Computed values

## trigonal GaInSSe (space group P3m1), neutral missing In atom (next to 1 In and 3 S), simulation box of 48 atoms
LDA results
remark: doubtful
net spin moment of the cell: 0.000 μB
largest spin moment on one atom: 0.000 μB

## rhombohedral AuNa3S2 (space group R-3c), As atom occupying a S lattice site, As doping level: 25%
PBE results
net spin moment of the cell: 1 μB
largest spin moment on one atom: 0.766 μB

## trigonal AsGaInSb (space group P3m1), neutral antisite As on the Ga sublattice, simulation box of 36 atoms
WC results
net spin moment of the cell: 0.000 μB
largest spin moment on one atom: 0.000 μB

## PbFCl-type ClFSr, O atom occupying a F lattice site, O doping level: 25%
PBEsol+SOC results
net spin moment of the cell: 0.999 μB
largest spin moment on one atom: 0.744 μB

## monoclinic KO3Cl (space group P21/m), Se substituting for Cl, 1 in 8
r2SCAN results
net spin moment of the cell: 1 μB
largest spin moment on one atom: 0.200 μB

## trigonal CdHgS3Zn (space group P3m1), neutral missing Zn atom, simulation box of 24 atoms
PBE results
remark: doubtful: the moment doesn't fit the electron count, so bands are partly filled on this k-mesh
net spin moment of the cell: 0.999 μB
largest spin moment on one atom: 0.135 μB

## rhombohedral K4P2Zn (space group R-3m), Ag atom occupying a Zn lattice site, +3% biaxial strain in the (0001) plane (indexed on the ordered cell), 1 in 4
PBEsol results
net spin moment of the cell: 1 μB
largest spin moment on one atom: 0.145 μB

## trigonal Al4As5Ga2P (space group P3m1), Hg atom occupying a Ga lattice site (site 1 of 2), Hg doping level: 12.5%
PBEsol results
remark: doubtful: the moment doesn't fit the electron count, so bands are partly filled on this k-mesh
net spin moment of the cell: 0.556 μB
largest spin moment on one atom: 0.068 μB

## monoclinic Mo3S2Se6W (space group Cm), Bi atom occupying a Mo lattice site (site 1 of 3), 1 of 6 replaced
PBE+D3(BJ) results
remark: doubtful: the moment doesn't fit the electron count, so bands are partly filled on this k-mesh
net spin moment of the cell: 0.798 μB
largest spin moment on one atom: 0.152 μB

## 2H-tungsten diselenide (space group P6_3/mmc), neutral antisite W on the Se sublattice, +0.5% biaxial strain in the (0001) plane, 24-atom supercell
HSE06 results
remark: doubtful
net spin moment of the cell: 0.500 μB
largest spin moment on one atom: 0.581 μB

## monoclinic O8TiV3 (space group P2/m), Sc atom occupying a vanadium lattice site (site 2 of 2), Sc doping level: 16.7%
HSE06 results
net spin moment of the cell: 4 μB
largest spin moment on one atom: 1.061 μB

## trigonal lithium aluminum disulfide (space group P3m1), neutral missing Li atom, simulation box of 36 atoms
PBE results
net spin moment of the cell: 1 μB
largest spin moment on one atom: 0.134 μB

## trigonal Al6As5P (space group P3m1), neutral missing Al atom (site 6 of 6), simulation box of 48 atoms
PBE results
remark: doubtful
net spin moment of the cell: 1.004 μB

## HfS3 (space group P21/m), I substituting for S (site 1 of 3), under +1.5% of biaxial strain in the (001) plane, 4.17% I
LDA results
remark: doubtful
net spin moment of the cell: 0.214 μB
largest spin moment on one atom: 0.072 μB

## cubic GaO6Sr2V (space group Fm-3m), neutral missing vanadium atom, simulation box of 40 atoms
LDA results
remark: doubtful: the moment doesn't fit the electron count, so bands are partly filled on this k-mesh
net spin moment of the cell: 4.321 μB
largest spin moment on one atom: 0.380 μB

## icosahedral boron arsenide (B6As), Te atom occupying an As lattice site, 1 of 4 replaced
PBE results
remark: doubtful
net spin moment of the cell: 0.257 μB
largest spin moment on one atom: 0.061 μB

## tetragonal HfO8Si2Sn (space group I-4m2), In atom occupying a Si lattice site (site 1 of 2), In doping level: 25%
PBEsol results
net spin moment of the cell: 0.962 μB
largest spin moment on one atom: 0.099 μB

## KRbAu2 (space group Fm-3m), neutral Au vacancy, 32-atom cell
r2SCAN results
remark: doubtful
net spin moment of the cell: 0.247 μB
largest spin moment on one atom: 0.002 μB

## olivine-type Mn2S4Si (space group Pnma), Al atom occupying a Mn lattice site (site 2 of 2), 1 of 8 replaced
PBEsol results
net spin moment of the cell: 34 μB
largest spin moment on one atom: 4.245 μB

## Tl3ClBr2 (space group P-6m2), neutral Tl interstitial, under -2.4% of biaxial strain in the (0001) plane (on the ordered crystal's own axes), 24-atom cell
PBEsol results
remark: doubtful
net spin moment of the cell: 0.333 μB
largest spin moment on one atom: 0.094 μB

## KLiSe (space group P4/nmm), Zn substituting for Li, 1 in 16
LDA results
remark: doubtful
net spin moment of the cell: 0.000 μB
largest spin moment on one atom: 0.000 μB

## wolframite-type manganese molybdate, In atom occupying a Mn lattice site, 1 of 4 replaced
PBEsol results
remark: not the ground state
net spin moment of the cell: 14 μB
largest spin moment on one atom: 3.755 μB

## rhombohedral bismuth ferrite (space group R3c), neutral missing O atom, simulation box of 30 atoms
WC results
net spin moment of the cell: 0.008 μB
largest spin moment on one atom: 3.709 μB

## MnS (space group Cmc21), neutral Mn interstitial, 32-atom cell
r2SCAN results
net spin moment of the cell: 3 μB
largest spin moment on one atom: 4.088 μB